In₂O₃, S interstitial migration, bixbyite, q = +2 | r²SCAN (remark: this method missed its lab check) | E_m (3D): 1.46 eV
O₂₀Sn₇Ti₃ (space group No. 65), Ti interstitial | r2SCAN with HSE06 band edges (remark: further charges may be stable) | ZPL energy for hole capture by the +3 charge state: 2.31 eV | Franck–Condon shift for hole capture at charge +3: 0.99 eV | vertical emission energy for radiative hole capture by the +3 state: 1.32 eV | emission linewidth at 300 K for hole capture by the +3 charge state: 0.68 eV